Computed values

DFT (r2SCAN) gives a Ga atom (bonded to 4 O at 1.82 to 1.91 Å) in amorphous In-Ga-Zn-O (In:Ga:Zn = 5:1:3) (defect-free, melt-quenched sample 4) (remark: such values missed their lab check; a learned potential made the glass) a quadrupole coupling C_Q of ⁷¹Ga of 14.3 MHz and a field-gradient asymmetry η of 0.51. HSE06 on r²SCAN geometries gives a Ga atom (bonded to 4 O; 3.81 Å from the defect) at an O vacancy (charge 0; the missing O was bonded to 3 Ga; nearest metals Ga at 1.4 Å, Ga at 1.6 Å, Ga at 2.3 Å, Zn at 3.2 Å and Ga at 3.3 Å) in a-Ga-Zn-O (cation ratio Ga:Zn = 2:1) (remark: such values missed their lab check; a learned potential made the glass) a quadrupole coupling C_Q of ⁷¹Ga of -13.1 MHz. DFT (r2SCAN) predicts that a Ga atom (bonded to 4 O and 1 H; to 4 O without the defect; 1.75 Å from the defect) at an O vacancy holding one H (charge -1; as H on metal; the missing O was bonded to 1 In and 2 Ga; nearest metals Ga at 1.6 Å, Ga at 2.2 Å, In at 2.5 Å, Ga at 2.7 Å and Ga at 3.5 Å) in amorphous In-Ga-Zn-O (In:Ga:Zn = 2:3:1) (remark: such values missed their lab check; a learned potential made the glass; it may ionize in a larger cell; metals trap two of the electrons, and in HSE06 such forms are almost never as stable as charge +1) has a quadrupole coupling C_Q of ⁷¹Ga of -14.9 MHz and a field-gradient asymmetry η of 0.61. LAK on r²SCAN geometries gives a Ga atom (bonded to 5 O at 1.83 to 2.19 Å) in low-density a-InGaZnO₄ (ρ = 5.53 g/cm³) (defect-free, melt-quenched sample 2) (remark: such values missed their lab check; a learned potential made the glass) a quadrupole coupling C_Q of ⁷¹Ga of 25.8 MHz. HSE06 on r²SCAN geometries predicts that a Ga atom (bonded to 4 O; 3.69 Å from the defect) at interstitial H (charge +1; as a hydroxyl; nearest metals Zn at 2.3 Å, Zn at 2.6 Å, Zn at 2.6 Å, In at 2.7 Å and In at 2.8 Å) in amorphous In-Ga-Zn-O (In:Ga:Zn = 1:1:2) (remark: such values missed their lab check; a learned potential made the glass) has a quadrupole coupling C_Q of ⁷¹Ga of 13.7 MHz. DFT (r2SCAN) predicts that a Ga atom (with a share of the trapped electrons; neighbours O at 1.88, 1.88 and 1.94 Å; nearest metal Ga at 2.58 Å; 1.59 Å from the defect) at an O vacancy (charge 0; the missing O was bonded to 1 In and 2 Ga; nearest metals Ga at 1.5 Å, Ga at 1.6 Å, In at 2.3 Å, In at 3.5 Å and Ga at 3.6 Å) in a-In-Ga-O (cation ratio In:Ga = 1:1) (remark: such values missed their lab check; a learned potential made the glass; includes a lasting rearrangement of the glass) has a quadrupole coupling C_Q of ⁷¹Ga of 22.3 MHz and a field-gradient asymmetry η of 0.41. LAK on r²SCAN geometries predicts that a Ga atom (bonded to 5 O; 3.62 Å from the defect) at an O vacancy (charge +2; the missing O was bonded to 3 In; nearest metals In at 2.6 Å, In at 2.6 Å, In at 2.7 Å, In at 3.1 Å and In at 3.5 Å) in amorphous In-Ga-Zn-O (In:Ga:Zn = 3:1:1) (remark: such values missed their lab check; a learned potential made the glass) has a quadrupole coupling C_Q of ⁷¹Ga of -6.1 MHz. LAK on r²SCAN geometries predicts that a Ga atom (with a share of the trapped electrons; neighbours O at 1.86, 1.87 and 1.87 Å; nearest metal Ga at 2.58 Å; 1.6 Å from the defect) at an O vacancy (charge 0; the missing O was bonded to 2 Ga and 1 Zn; nearest metals Ga at 1.5 Å, Ga at 1.6 Å, Zn at 2.1 Å, Zn at 3.4 Å and Ga at 3.5 Å) in amorphous In-Ga-Zn-O (In:Ga:Zn = 1:2:1) (remark: such values missed their lab check; a learned potential made the glass) has a quadrupole coupling C_Q of ⁷¹Ga of 6.7 MHz and a field-gradient asymmetry η of 0.06. DFT (r2SCAN) gives a Ga atom (bonded to 4 O; 3.40 Å from the defect) at an O vacancy (charge +2; the missing O was bonded to 3 Ga; nearest metals Ga at 2.1 Å, Ga at 2.1 Å, Ga at 2.3 Å, Ga at 2.7 Å and Ga at 3.1 Å) in amorphous Ga₂O₃ (remark: such values missed their lab check; a learned potential made the glass) a quadrupole coupling C_Q of ⁷¹Ga of -24.2 MHz and a field-gradient asymmetry η of 0.32. HSE06 on r²SCAN geometries predicts that a Ga atom (bonded to 4 O; 3.41 Å from the defect) at an O vacancy holding one H (charge -1; as H on metal; the missing O was bonded to 3 Ga; nearest metals Ga at 1.6 Å, Ga at 1.8 Å, Ga at 2.1 Å, Ga at 3.4 Å and Ga at 3.6 Å) in amorphous In-Ga-Zn oxide (In:Ga:Zn = 1:3:2) (remark: such values missed their lab check; a learned potential made the glass; metals trap two of the electrons, and in HSE06 such forms are almost never as stable as charge +1) has a quadrupole coupling C_Q of ⁷¹Ga of 33.2 MHz. HSE06 on r²SCAN geometries gives a Ga atom (bonded to 5 O; 3.08 Å from the defect) at interstitial H (charge -1; as a hydroxyl; nearest metals Ga at 2.3 Å, Zn at 2.8 Å, Ga at 3.0 Å, Ga at 3.1 Å and Ga at 3.1 Å) in amorphous Ga-Zn oxide (Ga:Zn = 5:1) (remark: such values missed their lab check; a learned potential made the glass; metals trap two of the electrons, and in HSE06 such forms are almost never as stable as charge +1) a quadrupole coupling C_Q of ⁷¹Ga of 21.2 MHz. DFT (r2SCAN) predicts that a Ga atom (bonded to 4 O; 3.77 Å from the defect) at an O vacancy holding one H (charge -1; as H on metal; the missing O was bonded to 1 In, 1 Ga and 1 Zn; nearest metals Ga at 1.8 Å, Zn at 2.0 Å, In at 2.5 Å, Zn at 3.0 Å and Zn at 3.3 Å) in amorphous In-Ga-Zn oxide (In:Ga:Zn = 2:1:2) (remark: such values missed their lab check; a learned potential made the glass; it may ionize in a larger cell; metals trap two of the electrons, and in HSE06 such forms are almost never as stable as charge +1; includes a lasting rearrangement of the glass) has a quadrupole coupling C_Q of ⁷¹Ga of -21.6 MHz and a field-gradient asymmetry η of 0.10. HSE06 on r²SCAN geometries gives a Ga atom (bonded to 5 O; to 4 O without the defect; 2.91 Å from the defect) at interstitial H (charge -1; as a hydroxyl; nearest metals In at 2.6 Å, In at 2.7 Å, Ga at 2.9 Å, Ga at 3.0 Å and Ga at 3.2 Å) in a-In-Ga-O (cation ratio In:Ga = 1:2) (remark: such values missed their lab check; a learned potential made the glass; metals trap two of the electrons, and in HSE06 such forms are almost never as stable as charge +1; includes a lasting rearrangement of the glass; the sign means little, as η is near 1) a quadrupole coupling C_Q of ⁷¹Ga of 17.2 MHz. HSE06 on r²SCAN geometries gives a Ga atom (with a share of the trapped electrons; neighbours O at 1.91, 1.95, 1.95 and 2.03 Å; nearest metal Ga at 2.77 Å; 1.9 Å from the defect) at an O vacancy (charge 0; the missing O was bonded to 2 In and 2 Ga; nearest metals Ga at 1.5 Å, Ga at 1.9 Å, In at 2.4 Å, In at 2.5 Å and Zn at 3.5 Å) in amorphous In-Ga-Zn-O (In:Ga:Zn = 4:2:3) (remark: such values missed their lab check; a learned potential made the glass; it may ionize in a larger cell) a quadrupole coupling C_Q of ⁷¹Ga of -10.3 MHz and a field-gradient asymmetry η of 0.26. HSE06 on r²SCAN geometries predicts that a Ga atom (bonded to 4 O; 2.31 Å from the defect) at an O vacancy holding two H (charge +2; as one H on metal and a hydroxyl; the missing O was bonded to 3 Ga; nearest metals Ga at 2.0 Å, Ga at 2.2 Å, Ga at 2.6 Å, Ga at 3.2 Å and Ga at 3.4 Å) in a-In-Ga-O (cation ratio In:Ga = 1:5) (remark: such values missed their lab check; a learned potential made the glass; the sign means little, as η is near 1) has a quadrupole coupling C_Q of ⁷¹Ga of -6.6 MHz. r²SCAN with semicore states gives a Ga atom (bonded to 4 O at 1.79 to 1.88 Å) in amorphous In-Ga-Zn-O (In:Ga:Zn = 2:2:1) (defect-free, melt-quenched sample 1) (remark: such values missed their lab check; a learned potential made the glass) a quadrupole coupling C_Q of ⁷¹Ga of -25.8 MHz. LAK on r²SCAN geometries predicts that a Ga atom (with a share of the trapped electrons; neighbours O at 1.86, 1.89 and 1.90 Å; nearest metal Ga at 2.51 Å; 1.67 Å from the defect) at an O vacancy (charge 0; the missing O was bonded to 1 In, 2 Ga and 1 Zn; nearest metals Ga at 1.7 Å, Ga at 1.7 Å, Zn at 1.8 Å, In at 2.7 Å and Ga at 3.2 Å) in amorphous In-Ga-Zn-O (In:Ga:Zn = 1:3:6) (remark: such values missed their lab check; a learned potential made the glass) has a quadrupole coupling C_Q of ⁷¹Ga of -10.5 MHz and a field-gradient asymmetry η of 0.75. HSE06 on r²SCAN geometries gives a Ga atom (bonded to 5 O; 2.51 Å from the defect) at interstitial H (charge -1; as a hydroxyl; nearest metals Ga at 2.4 Å, Ga at 2.5 Å, In at 2.7 Å, Ga at 2.8 Å and In at 3.0 Å) in a-In-Ga-O (cation ratio In:Ga = 3:1) (remark: such values missed their lab check; a learned potential made the glass; it may ionize in a larger cell; metals trap two of the electrons, and in HSE06 such forms are almost never as stable as charge +1; includes a lasting rearrangement of the glass) a quadrupole coupling C_Q of ⁷¹Ga of 20.7 MHz. DFT (r2SCAN) gives a Ga atom (bonded to 4 O; 3.00 Å from the defect) at interstitial H (charge -1; as H on metal; nearest metals In at 1.7 Å, Zn at 2.3 Å, Ga at 3.0 Å, In at 3.4 Å and In at 3.4 Å) in amorphous In-Ga-Zn-O (In:Ga:Zn = 2:1:1) (remark: such values missed their lab check; a learned potential made the glass; usually not the lowest form at this charge) a quadrupole coupling C_Q of ⁷¹Ga of 13.1 MHz and a field-gradient asymmetry η of 0.85. DFT (r2SCAN) predicts that a Ga atom (bonded to 4 O; 3.38 Å from the defect) at an O vacancy holding one H (charge +1; as H on metal; the missing O was bonded to 1 In and 2 Ga; nearest metals Zn at 2.0 Å, In at 2.3 Å, Ga at 2.7 Å, Ga at 3.1 Å and Ga at 3.4 Å) in amorphous In-Ga-Zn-O (In:Ga:Zn = 1:4:1) (remark: such values missed their lab check; a learned potential made the glass; includes a lasting rearrangement of the glass) has a quadrupole coupling C_Q of ⁷¹Ga of -10.2 MHz and a field-gradient asymmetry η of 0.44.